1. ordered Mg0.25Zn0.75Se in P-43m, temperature: 300, mass of: Zn, mass: 112.4: Boltzmann equation in r²SCAN+rVV10, with Zn's mass set to 112.4 wave-like tunneling fraction of the lattice thermal conductivity at 300 K from the Boltzmann transport equation in r2SCAN with the mass of one element altered 1.00 %, four-phonon contribution to the total scattering rate of heat-carrying phonons at 300 K with one element's mass modified (BTE, r2SCAN) 13.0 %, mean free path above which phonons carry half of the heat at 300 K (Boltzmann transport equation, r²SCAN, altered mass for one element) 172.2 nm, lattice thermal conductivity along the a axis at 300 K from the Boltzmann transport equation in r2SCAN with the atomic mass of one element changed 8.87 W/m·K, κL along b at 300 K (r2SCAN, phonon BTE, modified mass for one element) 8.87 W/m·K, lattice thermal conductivity along the c axis at 300 K (BTE, r2SCAN, one element's mass modified) 8.87 W/m·K
2. Al2Si2O7 in P21/c, temperature: 300, grain: 20, mass of: Al, mass: 69.7: Boltzmann equation in r²SCAN, with Al's mass set to 69.7 wave-like tunneling fraction of the lattice thermal conductivity at 300 K from the Boltzmann transport equation in r2SCAN with the mass of one element altered 2.24 %, four-phonon contribution to the total scattering rate of heat-carrying phonons at 300 K with one element's mass modified (BTE, r2SCAN) 5.9 %, mean free path above which phonons carry half of the heat at 300 K (Boltzmann transport equation, r²SCAN, altered mass for one element) 113.4 nm, lattice thermal conductivity along the a axis at 300 K from the Boltzmann transport equation in r2SCAN with the atomic mass of one element changed 16.68 W/m·K, κL along b at 300 K (r2SCAN, phonon BTE, modified mass for one element) 15.87 W/m·K, lattice thermal conductivity along the c axis at 300 K (BTE, r2SCAN, one element's mass modified) 15.37 W/m·K
3. ZnIn2SnP4 in I-42m, temperature: 300, mass of: Zn, mass: 115.0: Boltzmann equation in r²SCAN+rVV10, with Zn's mass set to 115 wave-like tunneling fraction of the lattice thermal conductivity at 300 K from the Boltzmann transport equation in r2SCAN with the mass of one element altered 0.41 %, four-phonon contribution to the total scattering rate of heat-carrying phonons at 300 K with one element's mass modified (BTE, r2SCAN) 15.3 %, mean free path above which phonons carry half of the heat at 300 K (Boltzmann transport equation, r²SCAN, altered mass for one element) 349.9 nm, lattice thermal conductivity along the a axis at 300 K from the Boltzmann transport equation in r2SCAN with the atomic mass of one element changed 32.01 W/m·K, κL along b at 300 K (r2SCAN, phonon BTE, modified mass for one element) 32.01 W/m·K, lattice thermal conductivity along the c axis at 300 K (BTE, r2SCAN, one element's mass modified) 31.95 W/m·K
4. ordered Mg0.25Hg0.25Zn0.5S in I-42m, temperature: 300, mass of: Hg, mass: 112.4: Boltzmann equation in r²SCAN, with Hg's mass set to 112.4 wave-like tunneling fraction of the lattice thermal conductivity at 300 K from the Boltzmann transport equation in r2SCAN with the mass of one element altered 2.93 %, four-phonon contribution to the total scattering rate of heat-carrying phonons at 300 K with one element's mass modified (BTE, r2SCAN) 23.0 %, mean free path above which phonons carry half of the heat at 300 K (Boltzmann transport equation, r²SCAN, altered mass for one element) 140.9 nm, lattice thermal conductivity along the a axis at 300 K from the Boltzmann transport equation in r2SCAN with the atomic mass of one element changed 4.91 W/m·K, κL along b at 300 K (r2SCAN, phonon BTE, modified mass for one element) 4.91 W/m·K, lattice thermal conductivity along the c axis at 300 K (BTE, r2SCAN, one element's mass modified) 3.85 W/m·K
5. sulvanite-type copper tantalum sulfide in P-43m, temperature: 300, mass of: Ta, mass: 112.4: Boltzmann equation in r²SCAN, with Ta's mass set to 112.4 wave-like tunneling fraction of the lattice thermal conductivity at 300 K from the Boltzmann transport equation in r2SCAN with the mass of one element altered 2.43 %, four-phonon contribution to the total scattering rate of heat-carrying phonons at 300 K with one element's mass modified (BTE, r2SCAN) 10.1 %, mean free path above which phonons carry half of the heat at 300 K (Boltzmann transport equation, r²SCAN, altered mass for one element) 63.2 nm, lattice thermal conductivity along the a axis at 300 K from the Boltzmann transport equation in r2SCAN with the atomic mass of one element changed 4.67 W/m·K, κL along b at 300 K (r2SCAN, phonon BTE, modified mass for one element) 4.67 W/m·K, lattice thermal conductivity along the c axis at 300 K (BTE, r2SCAN, one element's mass modified) 4.67 W/m·K
6. CdAsP in C2, temperature: 300, mass of: P, mass: 121.8: Boltzmann equation in r²SCAN+rVV10, with P's mass set to 121.8 wave-like tunneling fraction of the lattice thermal conductivity at 300 K from the Boltzmann transport equation in r2SCAN with the mass of one element altered 2.00 %, four-phonon contribution to the total scattering rate of heat-carrying phonons at 300 K with one element's mass modified (BTE, r2SCAN) 9.0 %, mean free path above which phonons carry half of the heat at 300 K (Boltzmann transport equation, r²SCAN, altered mass for one element) 60.8 nm, lattice thermal conductivity along the a axis at 300 K from the Boltzmann transport equation in r2SCAN with the atomic mass of one element changed 5.77 W/m·K, κL along b at 300 K (r2SCAN, phonon BTE, modified mass for one element) 3.04 W/m·K, lattice thermal conductivity along the c axis at 300 K (BTE, r2SCAN, one element's mass modified) 3.72 W/m·K
7. Cu2CdSnTe2Se2 in C2, temperature: 300, mass of: Cd, mass: 200.6: Boltzmann equation in r²SCAN+rVV10, with Cd's mass set to 200.6 wave-like tunneling fraction of the lattice thermal conductivity at 300 K from the Boltzmann transport equation in r2SCAN with the mass of one element altered 2.23 %, four-phonon contribution to the total scattering rate of heat-carrying phonons at 300 K with one element's mass modified (BTE, r2SCAN) 17.7 %, mean free path above which phonons carry half of the heat at 300 K (Boltzmann transport equation, r²SCAN, altered mass for one element) 118.9 nm, lattice thermal conductivity along the a axis at 300 K from the Boltzmann transport equation in r2SCAN with the atomic mass of one element changed 3.03 W/m·K, κL along b at 300 K (r2SCAN, phonon BTE, modified mass for one element) 3.43 W/m·K, lattice thermal conductivity along the c axis at 300 K (BTE, r2SCAN, one element's mass modified) 3.46 W/m·K
8. LiCuGa2Te4 in I-4, temperature: 300, mass of: Li, mass: 63.5: Boltzmann equation in r²SCAN+rVV10, with Li's mass set to 63.5 wave-like tunneling fraction of the lattice thermal conductivity at 300 K from the Boltzmann transport equation in r2SCAN with the mass of one element altered 1.00 %, four-phonon contribution to the total scattering rate of heat-carrying phonons at 300 K with one element's mass modified (BTE, r2SCAN) 16.0 %, mean free path above which phonons carry half of the heat at 300 K (Boltzmann transport equation, r²SCAN, altered mass for one element) 114.9 nm, lattice thermal conductivity along the a axis at 300 K from the Boltzmann transport equation in r2SCAN with the atomic mass of one element changed 5.37 W/m·K, κL along b at 300 K (r2SCAN, phonon BTE, modified mass for one element) 5.37 W/m·K, lattice thermal conductivity along the c axis at 300 K (BTE, r2SCAN, one element's mass modified) 5.57 W/m·K
9. ZnInAsTe in R3m, temperature: 300, mass of: In, mass: 65.4: Boltzmann equation in r²SCAN+rVV10, with In's mass set to 65.4 wave-like tunneling fraction of the lattice thermal conductivity at 300 K from the Boltzmann transport equation in r2SCAN with the mass of one element altered 0.51 %, four-phonon contribution to the total scattering rate of heat-carrying phonons at 300 K with one element's mass modified (BTE, r2SCAN) 13.1 %, mean free path above which phonons carry half of the heat at 300 K (Boltzmann transport equation, r²SCAN, altered mass for one element) 125.4 nm, lattice thermal conductivity along the a axis at 300 K from the Boltzmann transport equation in r2SCAN with the atomic mass of one element changed 11.98 W/m·K, κL along b at 300 K (r2SCAN, phonon BTE, modified mass for one element) 11.98 W/m·K, lattice thermal conductivity along the c axis at 300 K (BTE, r2SCAN, one element's mass modified) 10.29 W/m·K
10. BeZnSi2P4 in I-4, temperature: 300, grain: 20, mass of: Zn, mass: 24.3: Boltzmann equation in r²SCAN, with Zn's mass set to 24.3 wave-like tunneling fraction of the lattice thermal conductivity at 300 K from the Boltzmann transport equation in r2SCAN with the mass of one element altered 0.12 %, four-phonon contribution to the total scattering rate of heat-carrying phonons at 300 K with one element's mass modified (BTE, r2SCAN) 5.1 %, mean free path above which phonons carry half of the heat at 300 K (Boltzmann transport equation, r²SCAN, altered mass for one element) 366.0 nm, lattice thermal conductivity along the a axis at 300 K from the Boltzmann transport equation in r2SCAN with the atomic mass of one element changed 70.60 W/m·K, κL along b at 300 K (r2SCAN, phonon BTE, modified mass for one element) 70.60 W/m·K, lattice thermal conductivity along the c axis at 300 K (BTE, r2SCAN, one element's mass modified) 72.22 W/m·K
11. MoO2Br2 (molybdenum dioxydibromide) in Cc, temperature: 300, mass of: Br, mass: 16.0: Boltzmann equation in r²SCAN+D4, with Br's mass set to 16 wave-like tunneling fraction of the lattice thermal conductivity at 300 K from the Boltzmann transport equation in r2SCAN with the mass of one element altered 5.83 %, four-phonon contribution to the total scattering rate of heat-carrying phonons at 300 K with one element's mass modified (BTE, r2SCAN) 14.0 %, mean free path above which phonons carry half of the heat at 300 K (Boltzmann transport equation, r²SCAN, altered mass for one element) 8.8 nm, lattice thermal conductivity along the a axis at 300 K from the Boltzmann transport equation in r2SCAN with the atomic mass of one element changed 0.93 W/m·K, κL along b at 300 K (r2SCAN, phonon BTE, modified mass for one element) 3.60 W/m·K, lattice thermal conductivity along the c axis at 300 K (BTE, r2SCAN, one element's mass modified) 4.64 W/m·K
12. ordered CuAlTe1.5S0.5 in C2, temperature: 300, mass of: Te, mass: 32.1: Boltzmann equation in r²SCAN, with Te's mass set to 32.1 wave-like tunneling fraction of the lattice thermal conductivity at 300 K from the Boltzmann transport equation in r2SCAN with the mass of one element altered 1.75 %, four-phonon contribution to the total scattering rate of heat-carrying phonons at 300 K with one element's mass modified (BTE, r2SCAN) 11.3 %, mean free path above which phonons carry half of the heat at 300 K (Boltzmann transport equation, r²SCAN, altered mass for one element) 220.1 nm, lattice thermal conductivity along the a axis at 300 K from the Boltzmann transport equation in r2SCAN with the atomic mass of one element changed 6.40 W/m·K, κL along b at 300 K (r2SCAN, phonon BTE, modified mass for one element) 5.30 W/m·K, lattice thermal conductivity along the c axis at 300 K (BTE, r2SCAN, one element's mass modified) 5.98 W/m·K
13. stannite copper cadmium germanium sulfide, temperature: 300, mass of: Cd, mass: 65.4: Boltzmann equation in r²SCAN, with Cd's mass set to 65.4 wave-like tunneling fraction of the lattice thermal conductivity at 300 K from the Boltzmann transport equation in r2SCAN with the mass of one element altered 2.51 %, four-phonon contribution to the total scattering rate of heat-carrying phonons at 300 K with one element's mass modified (BTE, r2SCAN) 19.4 %, mean free path above which phonons carry half of the heat at 300 K (Boltzmann transport equation, r²SCAN, altered mass for one element) 114.8 nm, lattice thermal conductivity along the a axis at 300 K from the Boltzmann transport equation in r2SCAN with the atomic mass of one element changed 6.09 W/m·K, κL along b at 300 K (r2SCAN, phonon BTE, modified mass for one element) 6.09 W/m·K, lattice thermal conductivity along the c axis at 300 K (BTE, r2SCAN, one element's mass modified) 5.07 W/m·K
14. ordered GeSe0.25S0.75 in P-1, temperature: 300, mass of: Se, mass: 32.1: Boltzmann equation in r²SCAN+D4, with Se's mass set to 32.1 wave-like tunneling fraction of the lattice thermal conductivity at 300 K from the Boltzmann transport equation in r2SCAN with the mass of one element altered 5.00 %, four-phonon contribution to the total scattering rate of heat-carrying phonons at 300 K with one element's mass modified (BTE, r2SCAN) 11.0 %, mean free path above which phonons carry half of the heat at 300 K (Boltzmann transport equation, r²SCAN, altered mass for one element) 26.4 nm, lattice thermal conductivity along the a axis at 300 K from the Boltzmann transport equation in r2SCAN with the atomic mass of one element changed 5.45 W/m·K, κL along b at 300 K (r2SCAN, phonon BTE, modified mass for one element) 5.44 W/m·K, lattice thermal conductivity along the c axis at 300 K (BTE, r2SCAN, one element's mass modified) 2.08 W/m·K
15. olivine-type Mg2SiS4, temperature: 300, mass of: S, mass: 16.0: Boltzmann equation in r²SCAN, with S's mass set to 16 wave-like tunneling fraction of the lattice thermal conductivity at 300 K from the Boltzmann transport equation in r2SCAN with the mass of one element altered 7.00 %, four-phonon contribution to the total scattering rate of heat-carrying phonons at 300 K with one element's mass modified (BTE, r2SCAN) 5.0 %, mean free path above which phonons carry half of the heat at 300 K (Boltzmann transport equation, r²SCAN, altered mass for one element) 43.2 nm, lattice thermal conductivity along the a axis at 300 K from the Boltzmann transport equation in r2SCAN with the atomic mass of one element changed 3.89 W/m·K, κL along b at 300 K (r2SCAN, phonon BTE, modified mass for one element) 5.37 W/m·K, lattice thermal conductivity along the c axis at 300 K (BTE, r2SCAN, one element's mass modified) 7.50 W/m·K
16. BaInGeF in P3m1, temperature: 300, grain: 20, mass of: F, mass: 1.0: Boltzmann equation in r²SCAN, with F's mass set to 1 wave-like tunneling fraction of the lattice thermal conductivity at 300 K from the Boltzmann transport equation in r2SCAN with the mass of one element altered 5.28 %, four-phonon contribution to the total scattering rate of heat-carrying phonons at 300 K with one element's mass modified (BTE, r2SCAN) 23.7 %, mean free path above which phonons carry half of the heat at 300 K (Boltzmann transport equation, r²SCAN, altered mass for one element) 13.6 nm, lattice thermal conductivity along the a axis at 300 K from the Boltzmann transport equation in r2SCAN with the atomic mass of one element changed 2.43 W/m·K, κL along b at 300 K (r2SCAN, phonon BTE, modified mass for one element) 2.43 W/m·K, lattice thermal conductivity along the c axis at 300 K (BTE, r2SCAN, one element's mass modified) 1.12 W/m·K